Simulation summary

Compound & Symmetry & Case & Method & Remark & Result \\
\hline
(010) MoPt5 surface & Cmmm, No. 65 & t_film = 5.9 Å & r2SCAN meta-GGA & - & surface energy per unit area 1.81 J m⁻² \\
Na2PdCl6 & R-3 & sheet, 3 layers & rVV10 & - & calculated band gap 1.44 eV \\
Ir2Ni4GaSi & P-4m2, No. 115 & - & v2-sregTM & - & density of states within about 0.4 eV of the Fermi energy 0.838 states/eV per atom; DOS spin polarization near E_F -37.73 %; max. atomic spin moment m_s 0.689 μB \\
Hf3ZrS7Te & Pm, No. 6 & neutral antisite Zr on the Hf sublattice (next to 4 S), calculated in a cell of 24 atoms & HSEsol & doubtful: the average over energy may be far from the value at the Fermi level itself, and can even change the other way & density of states within about 0.4 eV of the Fermi energy 0.077 states/eV per atom \\
PdAu4Al & Amm2 & (010) surface, 8.0 Å film & N12 & - & workfunction 4.51 eV \\
Mg3Gd & Fm-3m, No. 225 & - & DFT (PBEsol) & not the ground state & density of states within about 0.2 eV of the Fermi energy 0.730 states/eV per atom; mean Fermi speed 3.917 10⁵ m/s; DOS spin polarization near E_F -29.15 %; max. atomic spin moment m_s 7.090 μB \\
CrSnO4 & I-4m2, No. 119 & neutral Cr self-interstitial, 30-atom cell, chemical potentials of the pure elements & r2SCAN meta-GGA & doubtful & formation energy -3.65 eV \\
Rh6SnSb & Fm-3m, No. 225 & neutral Rh-site vacancy, calculated in a cell of 32 atoms & WC & - & density of states within about 0.4 eV of the Fermi energy 1.077 states/eV per atom \\
Sn2S3Te & P3m1 & neutral Sn interstitial, 24-atom cell & SCAN & - & density of states within about 0.4 eV of the Fermi energy 0.305 states/eV per atom \\
Cd5HgS2Se4 & P3 & - & DFT (PBEsol) & - & Hill shear modulus 15.43 GPa; E_Hill 42.31 GPa; elastic tensor component C11 76.10 GPa; elastic tensor component C12 46.52 GPa \\
Sc2Ti2CBi2 & - & (001)-oriented film, ≈15-Å-thick layer with the outermost Sc substituted by Hf, indices in the ordered crystal's lattice basis & DFT (PBEsol) & - & nearest-neighbor distance averaged over all atoms 2.386 angstrom; thickness between the outermost atoms 12.22 angstrom; first-neighbor distance from a substitutional site to the film's host atoms 2.131 angstrom \\
In3GaAs4 & Amm2, No. 38 & S dopant on an As site (site 4 of 5), on 1 of 16 sublattice sites & DFT (PBEsol) & - & substitution energy E_sub -0.18 eV \\
Ti2Ga & I4/mmm, No. 139 & Si dopant on a Ga site, on 1 of 9 sublattice sites & MACE-MPA-0 (machine-learned potential) & - & substitution energy E_sub -0.48 eV \\
Ba6SSe5 & C2/m, No. 12 & Te dopant on a Se site (site 2 of 3), on 1 of 15 sublattice sites & r2SCAN meta-GGA & - & cell length a 8.127 angstrom; unit-cell edge length b 14.07 angstrom; length of lattice vector c 8.130 angstrom; ⟨d_NN⟩ (dopant site, 6-fold coordination) 3.418 angstrom; change in average atomic volume 1.153 % \\
Pt4Cd3Al & Fmmm & - & r2SCAN meta-GGA & - & calculated band gap 0.00 eV \\
Zr4GaSi & - & (101) film, about 8 Å thick (on the ordered crystal's own axes), with Cd for the outermost Ga & DFT (PBEsol) & - & nearest-neighbor distance averaged over all atoms 2.743 angstrom; thickness between the outermost atoms 7.118 angstrom; first-neighbor distance from a substitutional site to the film's host atoms 2.962 angstrom \\
Li2MgZrSe2S2 & P2/m, No. 10 & - & PET-MAD-S 1.6 (machine-learned potential) & - & bulk elastic modulus 50 GPa \\
Ba2ZnGa4Ge3 & P-4m2 & neutral Ga vacancy (site 2 of 3), 30-atom cell & DFT (PBEsol) & - & density of states within about 0.4 eV of the Fermi energy 0.309 states/eV per atom \\
BaSrIn & F-43m, No. 216 & - & r2SCAN meta-GGA & - & density of states within about 0.2 eV of the Fermi energy 1.336 states/eV per atom; mean Fermi speed 2.149 10⁵ m/s \\
rock-salt TiC & Fm-3m, No. 225 & Gd dopant on a Ti site, on 1 of 16 sublattice sites & DFT (PBEsol) & - & substitution energy E_sub 3.67 eV \\
Ta2Ti3C5 & Immm & (001) surface, 7.7 Å film & HSE06 hybrid DFT & doubtful: it includes the strain energy of another functional's geometry & surface energy per unit area 3.71 J m⁻² \\
VMo4Ge3 & I4/mcm & (101) surface, 10.9 Å film & HSE06 hybrid DFT & - & density of states within about 0.2 eV of the Fermi energy 0.472 states/eV per atom \\
(100) V4Al3 surface & I4/mmm, No. 139 & t_film = 6.2 Å & HSE06 hybrid DFT & doubtful: it includes the strain energy of another functional's geometry & surface energy per unit area 2.45 J m⁻² \\
Zr3RhGa5 & P31m, No. 157 & neutral Rh self-interstitial, calculated in a cell of 27 atoms & MGGAC & - & density of states within about 0.4 eV of the Fermi energy 0.361 states/eV per atom \\